1. interstitially dissolved B at the Σ3 (111)[11̄0] symmetric tilt grain boundary in CsCl-type RuAl, GB solute coverage = 1.62 atoms nm⁻²: DFT (r2SCAN) (remark: not checked against measurements) segregation energy relative to the equivalent site in bulk RuAl (negative if bound), most stable site -0.14 eV